Simulation summary

Compound & Symmetry & Theory & Mean electron mass [electron masses] \\
\hline
K4Si2As3P & No. 8 & DFT-PBEsol & 0.78 \\